Calculated properties

* SiO2 on the (001) surface of Si0.75Ge0.25 constrained in plane to the silicon lattice, Ge atom (bonded to 4 Si at 2.39 to 2.54 Å; 2.3 Å from the defect's centre; 0.5 Å into the Si0.75Ge0.25 from the interface) at a Ge vacancy (charge -1; spin moment 1 μB; 2.1 Å into the Si0.75Ge0.25 from the interface) in a stack: HSE06 ΔSCF (remark: atoms' shifts narrowly missed their lab check; one small model of the interface; the alloy is an ordered stand-in; the mean of any spin-split line) Ge 2p binding energy shift referenced to the average in the interior of defect-free Si0.75Ge0.25 -0.47 eV